## substitutional Nb replacing one Si atom in the outermost plane of the Si-terminated C49-TiSi2(021) surface, a < c < b axis convention
rev-vdW-DF2 results
remark: this method missed its lab check on pure metals; the real surface would probably be partly covered by its own adatoms; metastable, as the impurity lies lower away from the site
substitution energy (Nb taken from solid Nb, Si returned to solid Si): 1.48 eV
segregation energy (from the like site 5.4 Å deep, negative if this site is favored): 0.21 eV